hexagonal WSSe [P-6m2] | rVV10 | lattice constant a: 3.279 Å | lattice constant c: 12.84 Å | density: 8.188 g/cm³ | mean distance to the nearest neighbour: 2.508 Å | mean distance from W to its 6 nearest neighbours: 2.508 Å
monoclinic Cd4SSe3 [Cm], As substituting for Se (site 1 of 3), 1 in 12 | DFT-PBEsol | lattice constant a: 15.81 Å | lattice constant b: 4.235 Å | lattice constant c: 7.344 Å | mean distance from the doped site to its 4 nearest neighbours: 2.585 Å | change in volume per atom: -0.162 %
1T-hafnium diselenide [P-3m1] | PBE+D3(BJ) | lattice constant a: 3.715 Å | lattice constant c: 6.079 Å | density: 7.688 g/cm³ | mean distance to the nearest neighbour: 2.666 Å | mean spacing of the layers: 6.079 Å [expt.: a = 3.741 Å (CdI2 type), density 7.46 g/cm³]
iron nickel iodide FeNiI4, atomically thin sheet | DFT-PBEsol | lattice constant a: 3.860 Å | lattice constant b: 13.38 Å | height between the outermost atoms: 3.502 Å
tetragonal indium aluminum antimonide In2AlSb3 [I-4m2] | DFT-PBE | lattice constant a: 4.585 Å | lattice constant c: 19.61 Å
AlCl3 (aluminum chloride), atomically thin sheet | DFT-PBE | lattice constant a: 6.028 Å | mean distance to the nearest neighbour: 2.345 Å | height between the outermost atoms: 2.677 Å | mean distance from Cl to its 2 nearest neighbours: 2.345 Å
moganite (SiO2) [C2/c] | DFT-PBEsol | lattice constant a: 13.90 Å | lattice constant b: 4.929 Å | lattice constant c: 8.795 Å | β of the conventional cell: 128.9 °
monoclinic GeSi2O6 [C2], Ga substituting for Si, 1 in 8 | DFT-PBEsol | lattice constant a: 8.688 Å | lattice constant b: 4.957 Å | lattice constant c: 5.513 Å | mean distance from the doped site to its 4 nearest neighbours: 1.824 Å | change in volume per atom: 1.694 %
cubic tin germanide Sn7Ge [P-43m], P substituting for Ge, 1 in 4 | DFT-PBE | lattice constant a: 6.549 Å | mean distance from the doped site to its 4 nearest neighbours: 2.702 Å | change in volume per atom: 0.051 %
monoclinic Al4PAs2Sb [Pm], Ge substituting for As (site 1 of 2), 25% Ge | DFT-PBEsol | lattice constant a: 6.747 Å | lattice constant b: 3.961 Å | lattice constant c: 7.103 Å | mean distance from the doped site to its 4 nearest neighbours: 2.448 Å | change in volume per atom: 0.109 %
CuPt-ordered InAlP2 | DFT-PBEsol | lattice constant a: 4.010 Å | lattice constant c: 19.66 Å | density: 3.708 g/cm³ | mean distance to the nearest neighbour: 2.408 Å | shortest distance between two atoms: 2.355 Å
orthorhombic cobalt nickel boride CoNiB2 [Amm2] | DFT-PBEsol | lattice constant a: 2.977 Å | lattice constant b: 2.869 Å | lattice constant c: 7.217 Å | density: 7.501 g/cm³ | mean distance to the nearest neighbour: 1.933 Å | shortest distance between two atoms: 1.807 Å
Bi2O2S [I4/mmm] | DFT-PBEsol | lattice constant a: 3.823 Å | lattice constant c: 11.92 Å
Sb4Se3Te3 [P-1], Cl substituting for Se (6-fold site), 1 in 9 | PBE+D3(BJ) | lattice constant a: 4.215 Å | lattice constant b: 7.048 Å | lattice constant c: 10.05 Å | mean distance from the doped site to its 6 nearest neighbours: 3.132 Å | change in volume per atom: 1.118 %
Al2AsP [P-4m2], Te substituting for P, 1 in 8 | DFT-PBE | lattice constant a: 4.002 Å | lattice constant c: 5.649 Å | mean distance from the doped site to its 4 nearest neighbours: 2.714 Å | change in volume per atom: 1.847 %
GaAlAs2 [P3m1], Ge substituting for Ga (site 2 of 3), 1 in 9 | DFT-PBEsol | lattice constant a: 4.005 Å | lattice constant c: 19.81 Å | mean distance from the doped site to its 4 nearest neighbours: 2.513 Å | change in volume per atom: 0.528 %
trigonal Mo4S7Se [P3m1], In substituting for Mo (site 3 of 4), 1 in 16 | PBE+D3(BJ) | lattice constant a: 3.183 Å | lattice constant c: 24.36 Å | mean distance from the doped site to its 6 nearest neighbours: 2.613 Å | change in volume per atom: 1.215 %
rhombohedral Tl3AsSe3 (thallium arsenic selenide) [R3m] | DFT-PBEsol | lattice constant a: 9.734 Å | lattice constant c: 7.071 Å | density: 7.942 g/cm³ | mean distance to the nearest neighbour: 2.712 Å | shortest distance between two atoms: 2.416 Å [expt.: a = 9.8, c = 7.08 Å, density 7.83 g/cm³]
HfZrN2 [I41/amd] | DFT-PBE | lattice constant a: 4.572 Å | lattice constant c: 9.137 Å | density: 10.36 g/cm³ | mean distance to the nearest neighbour: 2.258 Å | shortest distance between two atoms: 2.248 Å
orthorhombic zirconium titanium silicide ZrTiSi2 [Pmc21], Al substituting for Si (next to 2 Si, 3 Ti and 4 Zr), 1 in 16 | DFT-PBEsol | lattice constant a: 3.707 Å | lattice constant b: 5.152 Å | lattice constant c: 6.755 Å | mean distance from the doped site to its 9 nearest neighbours: 2.676 Å | change in volume per atom: 0.761 %
chalcopyrite BeSnAs2 [I-42d], Si substituting for Sn, 1 in 8 | DFT-r2SCAN | lattice constant a: 5.584 Å | lattice constant c: 11.20 Å | mean distance from the doped site to its 4 nearest neighbours: 2.409 Å | change in volume per atom: -1.878 %
trigonal Hf2ZrS3Se3 [P3m1], Sb substituting for Se (site 3 of 3), 1 in 12 | PBE+D3(BJ) | lattice constant a: 3.661 Å | lattice constant c: 17.87 Å | mean distance from the doped site to its 3 nearest neighbours: 2.944 Å | change in volume per atom: 0.234 %
tetragonal Ca2AsH [P4/mmm], Ge substituting for As, 1 in 8 | DFT-PBEsol | lattice constant a: 4.740 Å | lattice constant c: 3.791 Å | mean distance from the doped site to its 8 nearest neighbours: 3.037 Å | change in volume per atom: 0.285 %
Be3Te2S [Cc] | DFT-r2SCAN | lattice constant a: 6.613 Å | lattice constant b: 11.45 Å | lattice constant c: 6.601 Å
Si6C5Ge [Pmm2] | DFT-r2SCAN | lattice constant a: 3.123 Å | lattice constant b: 9.830 Å | lattice constant c: 4.544 Å
rhombohedral Mg-Al compound MgAl [R-3m] | DFT-PBE | lattice constant a: 3.059 Å | lattice constant c: 14.45 Å | density: 2.182 g/cm³ | mean distance to the nearest neighbour: 2.986 Å | shortest distance between two atoms: 2.986 Å
orthorhombic Ga3P2As [Imm2] | DFT-PBEsol | lattice constant a: 3.898 Å | lattice constant b: 11.69 Å | lattice constant c: 5.505 Å | density: 4.584 g/cm³ | mean distance to the nearest neighbour: 2.367 Å | shortest distance between two atoms: 2.354 Å
Ni2GaAl [Fm-3m], Zn substituting for Al, 1 in 8 | DFT-r2SCAN | lattice constant a: 5.736 Å | mean distance from the doped site to its 8 nearest neighbours: 2.506 Å | change in volume per atom: 0.009 %
monoclinic magnesium zinc sulfide Mg2Zn3S5 [Cm], Se substituting for S (site 1 of 5), 1 in 15 | DFT-r2SCAN | lattice constant a: 6.750 Å | lattice constant b: 3.898 Å | lattice constant c: 16.11 Å | mean distance from the doped site to its 4 nearest neighbours: 2.480 Å | change in volume per atom: 0.989 %
orthorhombic GeSi3O8 [Cmmm], Sb substituting for Si (site 1 of 2), 1 in 6 | DFT-PBE | lattice constant a: 6.278 Å | lattice constant b: 6.206 Å | lattice constant c: 5.667 Å | mean distance from the doped site to its 6 nearest neighbours: 2.056 Å | change in volume per atom: 8.899 %
cubic Pd-Hf compound PdHf2 [Fm-3m] | DFT-r2SCAN | lattice constant a: 6.425 Å
hexagonal titanium chromium phosphide TiCrP [P-62m], Mn substituting for Cr, 1 in 9 | DFT-r2SCAN | lattice constant a: 6.368 Å | lattice constant c: 3.228 Å | mean distance from the doped site to its 12 nearest neighbours: 2.624 Å | change in volume per atom: -0.413 %